Calculated properties

YMoN3 (Pmc21)
functional: r²SCAN
reciprocal of the direction-averaged inverse hole effective mass: 1.138 m₀

Cs2SrMgBr6 (Fm-3m, no. 225)
functional: AM05+U
remark: doubtful
reciprocal of the direction-averaged inverse hole effective mass: 1.395 m₀

BaInAs (P3m1, no. 156)
functional: GGA-PBEsol
reciprocal of the direction-averaged inverse hole effective mass: 0.226 m₀
modulus of rigidity (Hill average): 19.07 GPa
Young's modulus E in the Hill approximation: 48.65 GPa
elastic modulus C11: 67.60 GPa
elastic modulus C12: 20.66 GPa

AgCuAl2Te4 (I-42m, no. 121)
functional: GAM
reciprocal of the direction-averaged inverse hole effective mass: 0.209 m₀
modulus of rigidity (Hill average): 18.35 GPa
Young's modulus E in the Hill approximation: 47.21 GPa
elastic modulus C11: 53.40 GPa
elastic modulus C12: 30.63 GPa
elastic modulus C13: 27.80 GPa